Simulation summary

According to PET-OMAD-S (machine-learned potential), a Hg atom occupying an In lattice site in Ge2InLa2 (space group P4/mbm) (1 in 6) (remark: doubtful: the cell isn't fully relaxed) has a substitutional energy of -0.03 eV.

At the OFR2 level, Pd3CuAu4 (space group Cmmm) (remark: doubtful: it includes the strain energy of another functional's geometry) shows a mixing enthalpy with respect to Cmmm Pd3Cu5 and Cmmm Pd3Au5 of -5.579 meV per atom.